* monoclinic Mn2CoS3O3 in Cm: rVV10 energy of formation -0.97 eV per atom
* monoclinic Cu3AgHf2P4 in Cm: PET-OMat-S (machine-learned potential) energy of formation -0.53 eV per atom